compound & symmetry & method & result \\
\hline
ScNi2Na3O6 & C2/m, monoclinic & r2SCAN+U & magnitude of C_Q(Sc) 28.1 MHz; highest Sc NQR frequency 5.57 MHz \\
BiTi2Sb & Pbcm, orthorhombic & r2SCAN meta-GGA & magnitude of C_Q(Sb) 27.5 MHz; highest Sb NQR frequency 7.35 MHz \\
Hf2AsPS2 & Imm2, orthorhombic & r2SCAN meta-GGA & magnitude of C_Q(S) 3.09 MHz; highest S NQR frequency 1.61 MHz \\
AlGaZn2Ca & I-4m2, tetragonal & r2SCAN meta-GGA & magnitude of C_Q(Zn) 9.15 MHz; highest Zn NQR frequency 2.71 MHz; EFG V_zz (Ga) -2.57 ×10²¹ V/m²; η_Q(Ga) 0.00; magnitude of C_Q(Ga) 10.6 MHz; highest Ga NQR frequency 5.32 MHz \\
Au6Zr2Hf & C2/m, monoclinic & r2SCAN meta-GGA & magnitude of C_Q(Zr) 16.6 MHz; highest Zr NQR frequency 4.98 MHz \\
TaPtMgO6 & P4_2nm, tetragonal & r2SCAN meta-GGA & magnitude of C_Q(Ta) 861 MHz; highest Ta NQR frequency 178 MHz \\
AlPt2Ba2 & C2/c, monoclinic & r2SCAN meta-GGA & magnitude of C_Q(Al) 5.04 MHz; highest Al NQR frequency 1.41 MHz \\
IrNi2Ca2 & C2/c, monoclinic & r2SCAN meta-GGA & magnitude of C_Q(Ni) 13.2 MHz; highest Ni NQR frequency 6.62 MHz \\